Simulation summary

r²SCAN+rVV10 predicts that the reaction Ta(NtBu)(NMe2)3 → Ta(NMe2)3* + NtBu* (Ta(NtBu)(NMe2)3 = (tert-butylimido)tris(dimethylamido)tantalum) on bare Ru(0001) (1.01 nm² cell) (remark: crowded by its periodic images) has a d_TS(Ta–N) of the bond cleaved in the reaction of 2.64 Å and a lower bound on the imaginary frequency of the transition state of 158 cm^-1. r²SCAN+rVV10 gives the reaction O-TaCl4* + NH3 → O-TaCl3(NH2)* + HCl (co-reactant's ligand exchange; following O-H* + TaCl5 → O-TaCl4* + HCl; the grafted Ta is bonded to one O and one OH of the surface) on α-cristobalite SiO2(101) with 4.9 single silanols per nm² (1.63 nm² cell) a transition-state interatomic distance of the Ta–N bond made in the reaction of 1.98 Å, a transition-state interatomic distance of the H–O bond made in the reaction of 0.97 Å, a transition-state interatomic distance of the H–Cl bond made in the reaction of 1.52 Å, a TS bond length of the N–H bond that is cleaved of 2.68 Å, a TS bond length of the O–H bond that is cleaved of 1.25 Å and a TS bond length of the Ta–Cl bond that is cleaved of 2.69 Å.